Calculated properties

HSE06+BSE run on CdI2-type SiS2, at 4.5 GPa finished: binding energy of the first direct exciton = 0.222 eV, refractive index n at 589 nm with electron-hole interaction = 2.932
PBEsol+DMFT run on Ti2PtNiGe2 in R3m, rhombohedral finished: largest long-lived d-shell local moment in the paramagnetic state = 0.050 μB, max. instantaneous d moment = 1.603 μB
HSE06 run on CdNiC2O6 in R-3, rhombohedral, +2% equibiaxial strain in (0001) finished: average volume per atom = 10 Å³/atom
HSE06+D3(BJ) run on NbSO in Pm, monoclinic finished: theoretical band gap = 0.0 eV